PBEsol on rescaled r²SCAN geometries run on titanium nitride [#225], unsupported 0.64-nm-thick nanosheet with (100) faces, made, 3 atomic layers, with 5.6 F atoms/nm² adsorbed in an ordered layer on the top face, 300 K, current along [001] (remark: not checked against measurements) finished: ballistic conductance per unit width for a Fermi level shift of -0.2 eV = 7.10 G₀/nm, ballistic conductance per unit width for a Fermi level shift of -0.1 eV = 6.90 G₀/nm, ballistic conductance per unit width for a Fermi level shift of +0.1 eV = 6.96 G₀/nm, ballistic conductance per unit width for a Fermi level shift of +0.2 eV = 7.70 G₀/nm
PBEsol + non-self-consistent spin-orbit coupling on rescaled r²SCAN geometries run on iridium [#225], unsupported 3.11-nm-thick nanosheet with (111) faces, made, 14 atomic layers, 300 K, current along [10-1] (remark: not checked against measurements) finished: Sharvin conductance per unit width = 67.8 G₀/nm, area-specific ballistic conductance G_bal/A = 1.69 ×10¹⁵ S/m², ballistic G/A as a fraction of the bulk value = 0.873, σ/σ_bulk in the constant relaxation time approximation with τ = τ_bulk = 0.711
r²SCAN run on Nb [Im-3m], free-standing 0.7 nm thick (110) film, 3 atomic layers, 300 K, current along [1-1-1] (remark: not checked against measurements) finished: ballistic conductance per unit width for a Fermi level shift of -0.2 eV = 13.6 G₀/nm, ballistic conductance per unit width for a Fermi level shift of -0.1 eV = 12.7 G₀/nm, ballistic conductance per unit width for a Fermi level shift of +0.1 eV = 13.2 G₀/nm, ballistic conductance per unit width for a Fermi level shift of +0.2 eV = 13.5 G₀/nm
RPBE on rescaled PBEsol geometries run on cobalt aluminide [#221], unsupported 1.2-nm-thick nanosheet with (110) faces, made, 6 atomic layers, with 8.9 Cl atoms/nm² adsorbed in an ordered layer on the top face, 300 K, current along [001] (remark: not checked against measurements; the adsorbed atoms are so close that they probably repel and overlap) finished: Sharvin conductance per unit width = 8.56 G₀/nm, area-specific ballistic conductance G_bal/A = 0.544 ×10¹⁵ S/m², ballistic G/A as a fraction of the bulk value = 1.17, σ/σ_bulk in the constant relaxation time approximation with τ = τ_bulk = 0.857, ballistic conductance ratio G/G_clean (same crystallographic direction) = 0.839
r²SCAN run on MoSi2 [I4/mmm], free-standing 0.23 nm thick (110) film, 1 atomic layer, 300 K, current along [1-1-1] (remark: not checked against measurements; magnetic here, unlike the bulk, perhaps spuriously) finished: Sharvin conductance per unit width = 4.88 G₀/nm, area-specific ballistic conductance G_bal/A = 1.67 ×10¹⁵ S/m², ballistic G/A as a fraction of the bulk value = 12.3, σ/σ_bulk in the constant relaxation time approximation with τ = τ_bulk = 16.1, percentage of ballistic conductance carried by majority-spin electrons = 46 %
r²SCAN run on tungsten disilicide [#139], unsupported 1.17-nm-thick nanosheet with (001) faces, made, 9 atomic layers, both faces Si-terminated and cut 1.29 Å above the next W layer, 300 K, current along [010] (remark: not checked against measurements) finished: Sharvin conductance per unit width = 4.83 G₀/nm, area-specific ballistic conductance G_bal/A = 0.320 ×10¹⁵ S/m², ballistic G/A as a fraction of the bulk value = 2.49, σ/σ_bulk in the constant relaxation time approximation with τ = τ_bulk = 1.67
RPBE on rescaled r²SCAN geometries run on Ta [Im-3m], free-standing 0.7 nm thick (110) film, 3 atomic layers, with 6.5 N atoms/nm² adsorbed in an ordered layer on the top face, 300 K, current along [1-1-1] (remark: not checked against measurements) finished: Sharvin conductance per unit width = 7.95 G₀/nm, area-specific ballistic conductance G_bal/A = 0.870 ×10¹⁵ S/m², ballistic G/A as a fraction of the bulk value = 0.515, σ/σ_bulk in the constant relaxation time approximation with τ = τ_bulk = 0.288, ballistic conductance ratio G/G_clean (same crystallographic direction) = 0.616
PBEsol on rescaled r²SCAN geometries run on tungsten [#229], unsupported 0.73-nm-thick nanosheet with (111) faces, made, 8 atomic layers, 300 K, current along [10-1] (remark: not checked against measurements; functionals differ widely on its moments) finished: ballistic conductance per unit width for a Fermi level shift of -0.2 eV = 4.51 G₀/nm, ballistic conductance per unit width for a Fermi level shift of -0.1 eV = 5.42 G₀/nm, ballistic conductance per unit width for a Fermi level shift of +0.1 eV = 6.22 G₀/nm, ballistic conductance per unit width for a Fermi level shift of +0.2 eV = 4.99 G₀/nm